[r2SCAN meta-GGA] orthorhombic YSc₂N₃ (yttrium scandium nitride) (Cmcm, No. 63): transverse speed of sound in a polycrystal = 5.481 km/s, elastic Debye temperature = 775.0 K